{"compound": "BaCaAlF7", "space_group": "P2/c", "method": "r²SCAN+rVV10, with faces that a learned potential relaxed and DFT didn't", "nanoparticle formation energy ΔEf at a size of 5 nm, using slab models relaxed only with a machine-learned interatomic potential [eV atom⁻¹]": -4.113}
{"compound": "CeRhAl4Si2", "space_group": "P4/mmm", "method": "r²SCAN, with faces that a learned potential relaxed and DFT didn't", "nanoparticle formation energy ΔEf at a size of 5 nm, using slab models relaxed only with a machine-learned interatomic potential [eV atom⁻¹]": -0.482}
{"compound": "monoclinic LaPO4", "method": "r²SCAN, with faces that a learned potential relaxed and DFT didn't", "nanoparticle formation energy ΔEf at a size of 5 nm, using slab models relaxed only with a machine-learned interatomic potential [eV atom⁻¹]": -3.200}
{"compound": "Zr2O", "space_group": "P312", "method": "r²SCAN+rVV10, with faces that a learned potential relaxed and DFT didn't", "nanoparticle formation energy ΔEf at a size of 5 nm, using slab models relaxed only with a machine-learned interatomic potential [eV atom⁻¹]": -1.753}
{"compound": "MnCoB3", "space_group": "Cmcm", "method": "r²SCAN, with faces that a learned potential relaxed and DFT didn't", "nanoparticle formation energy ΔEf at a size of 5 nm, using slab models relaxed only with a machine-learned interatomic potential [eV atom⁻¹]": -0.138}
{"compound": "Ti2Ta2In", "space_group": "I4/mmm", "system": "face: (1 0 5)", "method": "r²SCAN, with faces that a learned potential relaxed and DFT didn't", "nanoparticle formation energy ΔEf at a size of 5 nm, using slab models relaxed only with a machine-learned interatomic potential [eV atom⁻¹]": 0.169}
{"compound": "MnBO3", "space_group": "C2/c", "method": "r²SCAN, with faces that a learned potential relaxed and DFT didn't", "nanoparticle formation energy ΔEf at a size of 5 nm, using slab models relaxed only with a machine-learned interatomic potential [eV atom⁻¹]": -2.249}
{"compound": "AgGaCr4S8", "space_group": "F-43m", "method": "r²SCAN, with faces that a learned potential relaxed and DFT didn't", "nanoparticle formation energy ΔEf at a size of 5 nm, using slab models relaxed only with a machine-learned interatomic potential [eV atom⁻¹]": -0.830}
{"compound": "LiZn3Ga", "space_group": "Cmcm", "method": "r²SCAN+rVV10, with faces that a learned potential relaxed and DFT didn't", "nanoparticle formation energy ΔEf at a size of 5 nm, using slab models relaxed only with a machine-learned interatomic potential [eV atom⁻¹]": -0.009}
{"compound": "LaHfSbO6", "space_group": "P312", "system": "face: (0 0 1)", "method": "r²SCAN, with faces that a learned potential relaxed and DFT didn't", "nanoparticle formation energy ΔEf at a size of 5 nm, using slab models relaxed only with a machine-learned interatomic potential [eV atom⁻¹]": -2.811}
{"compound": "Li2FeI4", "space_group": "Pnma", "method": "r²SCAN+rVV10, with faces that a learned potential relaxed and DFT didn't", "nanoparticle formation energy ΔEf at a size of 5 nm, using slab models relaxed only with a machine-learned interatomic potential [eV atom⁻¹]": -0.846}